DFT results

crystal; system; theory; remark; ΔE_pass (molecular H₂ reference, EF at Si midgap, negative if exothermic) [eV]
hydrogen–nitrogen-vacancy complex in the vicinity of the Si(001)–Si₃N₄ interface; within non-crystalline Si₃N₄, 2.1 Å from interface no. 1; r2SCAN; "one site in one model; includes a wider rearrangement of the stack; the defect moves or rebonds away from this site; not checked against measurements"; -2.74